Simulation summary

* Zn<sub>4</sub>MgO<sub>5</sub> (space group P3m1), (11-20) face: PET-MAD machine learning force field (MLFF) energy of nondissociative NH<sub>3</sub> adsorption at MLFF-relaxed geometries -1.49 eV